Calculated properties

1. Ni3Ti-type TiPt₃: DFT-r2SCAN states at the Fermi level per eV per atom of its element (Ti 3d) 0.26, states at the Fermi level per eV per atom of its element (Pt 5d) 0.18
2. Mg₂Rh₃Te (P3̄m1): DFT-r2SCAN states at the Fermi level per eV per atom of its element (Rh 4d) 0.73, states at the Fermi level per eV per atom of its element (Te 5s) 0.095, states at the Fermi level per eV per atom of its element (Te 5p) 0.39
3. Fe₂Co (C2/m): DFT-r2SCAN states at the Fermi level per eV per atom of its element (Fe 3d) 0.28, states at the Fermi level per eV per atom of its element (Co 3d) 0.22
4. Am2(CN2)3 (C2/m): DFT-r2SCAN states at the Fermi level per eV per atom of its element (Am 6d) 0.013, states at the Fermi level per eV per atom of its element (Am 5f) 0.52, states at the Fermi level per eV per atom of its element (C 2p) 0.005, states at the Fermi level per eV per atom of its element (N 2p) 0.026
5. La₂CoCu₃As₄ (P4̄m2): DFT-r2SCAN states at the Fermi level per eV per atom of its element (La 5d) 0.25, states at the Fermi level per eV per atom of its element (La 4f) 0.10, states at the Fermi level per eV per atom of its element (Co 3d) 1.17, states at the Fermi level per eV per atom of its element (Cu 3d) 0.095, states at the Fermi level per eV per atom of its element (As 4s) 0.024, states at the Fermi level per eV per atom of its element (As 4p) 0.27
6. Y6As2PTe3 (C2/m): r2SCAN+rVV10 states at the Fermi level per eV per atom of its element (Y 4d) 0.59, states at the Fermi level per eV per atom of its element (As 4s) 0.004, states at the Fermi level per eV per atom of its element (As 4p) 0.065, states at the Fermi level per eV per atom of its element (P 3p) 0.047, states at the Fermi level per eV per atom of its element (Te 5s) 0.003, states at the Fermi level per eV per atom of its element (Te 5p) 0.079
7. Zn₃GaAl₁₂ (P4/mmm): DFT-r2SCAN states at the Fermi level per eV per atom of its element (Zn 3d) 0.019, states at the Fermi level per eV per atom of its element (Ga 4s) 0.083, states at the Fermi level per eV per atom of its element (Ga 4p) 0.26, states at the Fermi level per eV per atom of its element (Al 3p) 0.25
8. Ca₂AgGa (Fm3̄m): DFT-r2SCAN states at the Fermi level per eV per atom of its element (Ca 3d) 0.42, states at the Fermi level per eV per atom of its element (Ag 4d) 0.071, states at the Fermi level per eV per atom of its element (Ga 4s) 0.014, states at the Fermi level per eV per atom of its element (Ga 4p) 1.16